Calculated properties

crystal, space group, case, functional, remark, result
CrMn₂Pd, "Fm-3m, #225", -, PET-OMat-S (machine-learned potential), without LO-TO splitting, highest phonon wavenumber at q = 0 (without LO–TO splitting) 186 1/cm
Ga₂AlSb₂P, "Imm2, #44", -, r²SCAN+D4, -, cell volume per atom 26 Å^3/atom
carbon dioxide (CO₂), "P4₂/mnm, #136", relaxed from P41212, RPA@r²SCAN, -, E_f -1.4 eV/atom
HgMgTe₂, "P3m1, #156", -, HSE, -, theoretical min. direct gap 1.029 eV; median photon energy of the optical transitions 4.297 eV
zirconium monosulfide (ZrS), "P4/nmm, #129", -, DFT-LDA, -, average DOS within approximately ±0.2 eV of the Fermi level 0.646 states/eV per atom; mean magnitude of the group velocity on the Fermi surface 5.269 10⁵ m/s
Nb₅Ru, "P4/mmm, #123", -, GGA-PBEsol, -, cell volume per atom 17 Å^3/atom
LuTaN₂O, "P4mm, #99", pressure: 10 GPa, GGA-PBEsol, -, elastic tensor component C13 142.5 GPa; elastic tensor component C33 233.5 GPa; elastic tensor component C44 20.70 GPa; VRH Poisson's ratio 0.377
La₂Pd₂O₇, "Fd-3m, #227", -, GGA-PBEsol, -, average electron effective mass 1.08 m_0